Simulation summary

HSE06 hybrid DFT predicts that Ba4CuAuAs2 (P4/mmm) (1 + 1 superlattice) has a formation energy of -0.88 eV per atom.